Benchmark for C40 VGe2 (P6422)

Lattice constant a
- measured: 4.806 Å (C40 (CrSi2 type), metastable, synthesized at high pressure, X-ray powder diffraction)
- calculated, PBEsol: 4.752 Å
- calculated, r²SCAN: 4.777 Å

Lattice constant c
- measured: 6.634 Å (C40 (CrSi2 type), metastable, synthesized at high pressure, X-ray powder diffraction)
- calculated, r²SCAN: 6.564 Å
- calculated, PBEsol: 6.546 Å